First-principles data

| formula | symmetry | case | theory | calculated widest gap near the Fermi level [eV] | calculated gap between filled and empty levels [eV] |
|---|---|---|---|---|---|
| Sb2AsS2 | C2/m | zinc on the sulfur site (3-fold site), 12.5% Zn | HSE06+D3 | 0.736 | 0.736 |
| Y2H2ClI3 | P3m1 | - | HSE03 | 3.719 | 3.719 |